{"formula": "interstitial O₂ molecule in InGaZnO₄ (amorphous, low density, 5.24 g/cm³)", "case": "q = 0, O₂ (triplet), no M–O bonds (M = metal)", "xc": "DFT (r2SCAN)", "remark": "a learned potential made the glass", "r(O–O) [Å]": 1.208, "maximum harmonic wavenumber ν̃_max of the defect atoms, host held fixed [cm⁻¹]": 1584, "Bader charge averaged over those O atoms [e]": -0.02}